compound & space group & system & method & remark & result & measured \\
\hline
La$_4$Pt$_3$Si & Pmn2$_1$, No. 31 & - & r2SCAN & - & density ρ 9.47 g/cm³; formation energy ΔE$_{cp}$ relative to the most competing phases 34 meV/atom; cohesion energy 5.80 eV atom⁻¹; electronic DOS g(E$_F$) 0.58 per eV per atom & - \\
SrPtAs & P2$_1$3, No. 198 & wavelength: 633, thickness: 10 & PBEsol & - & spectral reflectance at 633 nm 41 %; localized surface plasmon resonance quality factor −ε$_1$/ε$_2$ at 633 nm 0.00; CIE L* 72; a* (redness/greenness) -3; b* 1; chroma 3 & - \\
CuHS & P2/c, No. 13 & - & HSE06 & - & calculated min. direct gap 3.01 eV & - \\
NbPdAu$_2$ & Pmmn, No. 59 & element: Au & a learned potential, harmonic, on a structure that the potential relaxed and DFT didn't & - & lowest Γ-point optical phonon frequency from a machine-learned potential (negative if imaginary) 76 cm^-1; ML-potential frequency of the top Gamma-point phonon excluding the LO shift 210 cm^-1; minimum phonon frequency over cell-doubling q-points with a machine-learned interatomic potential (negative values denote imaginary frequencies) 56 cm^-1; imaginary soft-mode frequency from an ML potential (most negative value, 0 if none) 0 cm^-1; maximum phonon frequency (machine-learning potential) 214 cm^-1; mean phonon frequency ⟨ω⟩ (MLIP) 133 cm^-1 & - \\
AlSbCl$_6$ & P6$_3$, No. 173 & - & r2SCAN+rVV10 & - & density ρ 2.65 g/cm³; formation energy ΔE$_{cp}$ relative to the most competing phases 68 meV/atom; cohesion energy 3.21 eV atom⁻¹ & - \\
Ca$_4$Bi$_2$Te$_3$Br$_2$ & P$\bar{3}$m1, No. 164 & - & r2SCAN+rVV10 & - & magnetic moment per atom 0.00 μ_B/atom & - \\
Rb$_2$Na$_2$BaP$_2$ & R$\bar{3}$m, No. 166 & - & r2SCAN+rVV10 with independent particles and HSE06's gap, where absorption reaches 1 per μm & by direct transitions alone, 0.16 eV above the indirect gap & photon energy at which the absorption coefficient reaches 1 μm⁻¹ 1.57 eV & - \\
Ca$_2$GaSi$_3$ & P3m1, No. 156 & - & r2SCAN & - & density ρ 3.08 g/cm³; formation energy ΔE$_{cp}$ relative to the most competing phases 40 meV/atom; cohesion energy 3.94 eV atom⁻¹; electronic DOS g(E$_F$) 0.28 per eV per atom & - \\
Th$_2$Al & I4/mcm, No. 140 & - & anisotropic Eliashberg theory in PBEsol & - & superconducting critical temperature T$_c$ (anisotropic Migdal–Eliashberg) 1.3 K & superconducting temperature = 0.1 K (C16 (Al2Cu type)) \\
Y$_5$In$_3$ & P6$_3$/mcm, No. 193 & - & r2SCAN, from the Fermi surface & - & average Drude plasma frequency 1.64 eV & - \\
Ac$_4$BiSb$_3$O$_4$ & Pmm2, No. 25 & - & r2SCAN+rVV10 & - & magnetic moment per atom 0.00 μ_B/atom & - \\
Li$_2$Ni$_2$TiO$_5$ & C2/m, No. 12 & - & r2SCAN & - & magnetic moment per atom 0.00 μ_B/atom & - \\
K$_2$TiO$_3$ & Cmcm, No. 63 & - & HSE06 & - & calculated VBM–CBM gap 5.28 eV & - \\
Mg$_2$AlB$_6$ & P6/mmm, No. 191 & - & r2SCAN & - & average volume per atom 9.1 Å3/atom & - \\
SrLuPd & P$\bar{6}$2m, No. 189 & - & r2SCAN & - & magnetic moment per atom 0.00 μ_B/atom & - \\
GeSiO4 & I-4 & - & r2SCAN & - & average volume per atom 15.3 Å3/atom & - \\
W$_2$BeB & Amm2, No. 38 & - & r2SCAN & - & width of the photon-energy range with indefinite permittivity 0.00 eV; chroma 2; CIE L* 74; a* (redness/greenness) 2; b* -1; minimum plasma energy over polarizations 5.34 eV & - \\
Sr3Ca3P2N2 & R32 & - & PBEsol & - & density ρ 3.48 g/cm³ & - \\
IrPd$_6$Pt$_9$P$_2$ & C2/m, No. 12 & - & r2SCAN, from the optical spectrum & - & Drude plasma frequency 2.75 eV & - \\
K$_4$Hg$_3$Sn$_3$F$_{18}$ & P$\bar{3}$, No. 147 & - & r2SCAN+rVV10 & - & ΔE$_f$ -2.60 eV atom⁻¹ & - \\
LiCaCd & Imm2, No. 44 & - & r2SCAN & - & width of the photon-energy range with indefinite permittivity 0.00 eV; chroma 7; CIE L* 91; a* (redness/greenness) 0.00; b* 7; minimum plasma energy over polarizations 3.91 eV & - \\
YRh4Al6 & P-6m2 & - & r2SCAN & - & average volume per atom 16.0 Å3/atom & - \\
Hf$_3$Ru$_2$RhSn$_3$ & P$\bar{6}$2m, No. 189 & - & r2SCAN & - & ΔE$_f$ -0.64 eV atom⁻¹ & - \\
LiSi$_5$BO$_{12}$ & P2$_1$, No. 4 & - & r2SCAN+rVV10 & - & average volume per atom 14.2 Å3/atom & - \\
Zr$_2$RuSi$_2$ & P4/mbm, No. 127 & - & PBEsol & - & full-QHA α$_V$/3 at 300 K (PBEsol) 7.1 10⁻⁶/K; PBEsol percentage of the other modes' thermal expansion cancelled at 300 K by phonons that stiffen on expansion 0.0 % & - \\
K$_2$SnF$_6$ & P$\bar{3}$1c, No. 163 & - & PBE0 & - & magnetic moment per atom 0.00 μ_B/atom & - \\
Ac$_2$MgZrO$_6$ & R$\bar{3}$, No. 148 & - & r2SCAN & - & average volume per atom 13.8 Å3/atom & - \\
KAlF$_4$ & P$\bar{6}$2m, No. 189 & - & LDA & - & calculated VBM–CBM gap 7.08 eV & - \\
Ba3Ni4P4H2 & I4/mmm & - & r2SCAN & - & average volume per atom 18.4 Å3/atom & - \\
Cs2AgP3O9 & R3 & - & r2SCAN+rVV10 & - & calculated VBM–CBM gap 3.97 eV & - \\
Lu2CCl2 & R-3m & - & r2SCAN & - & ε$_∞$ 6.36 & - \\
orthorhombic Sr$_2$Ge & Pnma, No. 62 & - & r2SCAN+rVV10 & - & hole effective mass in the heaviest direction 2.65 m_e; splitting between the top two valence bands at the VBM 0.01 eV; minimum energy separation to the next conduction band for states near the CBM 0.35 eV; minimum splitting between the top two valence bands near the VBM 0.00 eV; largest effective mass of either carrier type along any direction 2.65 m_e & - \\